| formula | case | functional | remark | oxygen character of the conduction band edge [%] | difference in conduction band edge energy between spin channels (minority minus majority) [eV] |
|---|---|---|---|---|---|
| heavily doped AlSb (F-43m) with 3.12% substitution of Sb by O ([O] = 5.4×10²⁰ cm⁻³) | periodic charge-neutral dopants, lattice of the undoped crystal from vdW-corrected r2SCAN (rVV10), site point group 3m, no spin-orbit coupling | DFT (r2SCAN) | not checked against measurements | 0.3 | 0.019 |